| Crystal | System | Theory | Remark | Result |
|---|---|---|---|---|
| H-covered Si(110) surface, apart from the reacting sites | reaction CH3* + H* → CH4(g) (recombinative desorption) at two bonded surface atoms (Si-CH3 and Ge-H), in-plane supercell area 1.25 nm² | transition-state theory on HSE06-D3(BJ)//r2SCAN+rVV10 | r2SCAN+rVV10 missed its lab check on barriers; a higher saddle may lie on the way | log10[k(400 °C)/s⁻¹] -6.3; log10[k(600 °C)/s⁻¹] -1.8; log10[k(800 °C)/s⁻¹] 1.1; log10[k(1000 °C)/s⁻¹] 3.0 |
| amorphous SiO<sub>2</sub> surface bearing 4.1 OH per square nanometre | etch step (*O)2SiF2 + HF(g) + HF(g) → (*O)SiF3 + *OH + HF(g) (HF breaking the Si-O back bond, with a second HF as the proton's relay; once the site has reacted with 1 HF), initial bond lengths at one Si site: Si–F 1.57 and 1.58 Å, Si–O 1.59 and 1.61 Å, cell area 1.45 nm² | transition-state theory on RPBE//r2SCAN+rVV10 | r2SCAN+rVV10 missed its lab check on barriers; one patch of a glass that a learned potential made; one site of one small amorphous model; the surface is metastable, as it has a lower form | log10 of the kinetic constant in s⁻¹ for the adsorbed molecule passing over the barrier at 25 °C -12.0; log10 of the kinetic constant in s⁻¹ for the adsorbed molecule passing over the barrier at 250 °C -2.1; log10 of the kinetic constant in s⁻¹ for the adsorbed molecule passing over the barrier at 600 °C 3.1 |
| otherwise H-terminated Si(001)-(2×1) with nonrebonded SB steps | reaction CH3* + H* → CH4(g) (recombinative desorption) at two neighbouring atoms of a step's edge (Si-CH3 and Si-H), in-plane supercell area 4.73 nm² | transition-state theory on rev-vdW-DF2//r2SCAN+rVV10 | r2SCAN+rVV10 missed its lab check on barriers; a spin crossing wasn't calculated; a state with two lone dangling bonds may have a lower, spin-polarized form | log10[k(400 °C)/s⁻¹] -7.4; log10[k(600 °C)/s⁻¹] -2.7; log10[k(800 °C)/s⁻¹] 0.2; log10[k(1000 °C)/s⁻¹] 2.3 |